DFT results

4H-SiC crystal grown at 1400 °C (anion share 1) with Al incorporated at 10^20.1 cm⁻³ by HSE06 defect energies in mass action => log10 of the p-type carrier density in 1/cm³ 19.01, dopant supersaturation 0.616 eV
WS2:Nb ([Nb] = 10^20.7 cm⁻³, growth temperature 1000 °C, anion share 0.85) by VASP (PBEsol) => log10 of the p-type carrier density in 1/cm³ 20.70, log₁₀ solid solubility (cm⁻³) 20.90, dopant supersaturation -0.155 eV
gallium-doped germanium with a dopant concentration of 10^20.7 cm⁻³, grown at 900 °C under a hydrogen partial pressure of 10^−2.5 bar and subsequently annealed at 400 °C by VASP (PBEsol) => log10 of the p-type carrier density in 1/cm³ 20.70, acceptor transition level relative to the VBM 0.00790 eV, log₁₀ solid solubility (cm⁻³) 20.96
SnSe:Na ([Na] = 10^19.6 cm⁻³, growth temperature 300 °C, anion share 1) by our DFT code (r²SCAN) => log10 of the p-type carrier density in 1/cm³ 19.64, log₁₀ of the concentration of compensating charges in cm⁻³ 12.16, dopant supersaturation -0.0872 eV